Calculations on the band of the bend of OH bonded to Si (mixed with the Si-O stretch of OH bonded to Si; motion of the slab's own bonds; the higher in wavenumber of 2 such; one mode per cell) at the reacting site before the step O-HfCl3* + glycol → O-HfCl2(OCH2CH2OH)* + HCl (earlier: HfCl4 binds at O-H and loses Cl as HCl) on alpha-cristobalite SiO2 (101) surface carrying 4.9 × 10¹⁴ single silanols/cm² (1.6 nm² cell) with DFT-PBEsol (remark: not checked against measurements; rough, from few k-points) yield an IIR per cell (in-plane, x + y) of 130 km/mol.
With r2SCAN+rVV10, we obtain for the band of the wag of H bonded to B and Ge (mixed with the rock of BH2 bonded to two Ge; twist of BH2 bonded to two Ge; one mode per cell) at the reacting site after the step B2H6(g) → BH3* + BH3(g) (at two bonded surface atoms (bare Ge and bare Ge)) on Si(110) slab with H atoms on the remaining surface sites (1.3 nm² cell) (remark: not checked against measurements; the product may have lower forms) an infrared intensity I⊥ (per cell, field perpendicular to the surface plane) of 0.0 km/mol.
With r2SCAN+rVV10, we obtain for the band of the rock of CH3 bonded to Si (mixed with the antisymmetric Si-C stretch of CH3 bonded to Si; the 2nd highest in wavenumber of 3 such; 2 modes per cell) at the reacting site after the step N-H* + SiMe3(NMe2) → N-SiMe3* + HNMe2 on β-Si3N4(10-10) with 4.5 NH2/nm² and 4.5 NH/nm² (1.3 nm² cell) (remark: not checked against measurements; the product may have lower forms) an infrared intensity I⊥ (per cell, field perpendicular to the surface plane) of 6.7 km/mol.
Calculations on the band of the symmetric C-H stretch of CH2 bonded to C and O (3 modes per cell) at the reacting site after the step O-H* + Si(OEt)4 → O-Si(OEt)3* + EtOH on amorphous InGaZnO4 with 6.9 OH per nm² (1.2 nm² cell) with DFT-PBEsol (remark: not checked against measurements; one small patch, and a learned potential made the glass; the product may have lower forms; rough, from few k-points) yield an IIR per cell (in-plane, x + y) of 71 km/mol.